DFT results

SiCl4 adsorbed on AlN(0001), with three F for every four top Al atoms (coverage 1.00 per nm², reacted: split into SiCl3 (on F) and Cl (on Al), 1 Si-Cl bond opened) was studied in ωB97M-V//r²SCAN+rVV10 (remark: not checked against measurements; the slab has an unscreened polarization field; other products may be lower), where its reaction energy for chemisorption from the gas, with reaction at the surface (negative = exothermic) equals -1.70 eV.